Compound & Space group & System & Method & Remark & Result \\
\hline
Mo2Ru4CuAl & R-3m & (11-20) surface, 8.5 Å film & GGA-PBEsol & - & density of states within about 0.2 eV of the Fermi energy 0.682 states/eV per atom \\
Cs2OsO2F4 & C2/m & (010) surface, 12.6 Å film & GGA-PBEsol & - & electron affinity 4.00 eV \\
orthorhombic MoNb2Ge6 & C222 & (001) face, 13.4 Å film & HSE06 hybrid DFT & doubtful: it includes the strain energy of another functional's geometry & surface energy per unit area 1.83 J/m^2 \\
orthorhombic NiPd6Cr2 & Fmmm & - & GGA-PBEsol & not the ground state & cell parameter a 3.850 Å; b-axis length 11.05 Å; lattice parameter c 11.57 Å; mass per unit volume 10.81 g/cm³; mean nearest-neighbour (NN) spacing 2.565 Å; shortest interatomic contact 2.537 Å \\
tetragonal Ni3Pt2 & I4/mmm & (110) face, 5.7 Å film & GGA-PBEsol & - & density of states within about 0.2 eV of the Fermi energy 1.759 states/eV per atom; spin polarization around the Fermi energy -49.61 %; maximum spin magnetic moment on a single atom 0.776 μ_B \\
tetragonal WMoU2N8 & I4/mmm & - & r2SCAN meta-GGA & - & atomic volume 10.9 Å³/atom \\
tetragonal TaTiMg & P4/nmm & (110) face, 4.6 Å film & EAM (force field) & - & surface energy per unit area 1.17 J/m^2 \\
tetragonal V2S & P4/nmm & nanosheet, 2 layers & DFT-LDA & - & E_vac − EF 4.58 eV \\
monoclinic Ti4CN3 & P2/c & (010) face, 12.0 Å film & r2SCAN+D3(BJ) & - & calculated band gap 0.00 eV \\
Mo4GaSe8 & I-4m2 & S substituting for Se (3-fold site), 1 in 16 & HSE12s & - & M_tot per cell 2 μ_B; maximum spin magnetic moment on a single atom 0.273 μ_B \\
Au4C6Se3S3 & P1 & - & r2SCAN meta-GGA & doubtful & hole conductivity effective mass (directional harmonic mean) 0.264 m0 \\
hexagonal NiCo2Ru & P-6m2 & - & GGA-PBEsol & - & atomic volume 11.3 Å³/atom \\
tetragonal Zr2SiAsTe2 & P-4m2 & - & r2SCAN+D3(BJ) & - & density of states within about 0.4 eV of the Fermi energy 0.247 states/eV per atom \\
SnSiO4 & Cc & - & rigid-ion Morse (force field) & doubtful: it relaxed to a cell whose proportions differ from the given one's by over 8% & highest phonon frequency at q = 0 for the cell used in the calculation 996.9 cm⁻¹ \\
trigonal BiIn5Ag2Ni2 & P3m1 & (11-20) face, 6.8 Å film & HSE06 hybrid DFT & - & density of states within about 0.2 eV of the Fermi energy 0.335 states/eV per atom \\
Ni4Fe & - & film with its surfaces parallel to the (100) planes, about 7 Å thick ({211} on the underlying cubic axes) & GGA-PBEsol & - & cell parameter a 2.453 Å; b-axis length 6.035 Å; mean nearest-neighbour (NN) spacing 2.398 Å; z_max − z_min of the atomic positions 6.165 Å \\